Calculated properties

BEEF-vdW run on ScSi2NbO8 (I-4), neutral F interstitial, 48-atom cell finished: net spin moment of the cell = 1 μB, largest spin moment on one atom = 0.444 μB
DFT-LDA run on intermetallic TiCoPtGa (I-4m2), (100) slab, 3.9 Å film finished: density of states within about 0.2 eV of the Fermi level = 0.491 states/eV per atom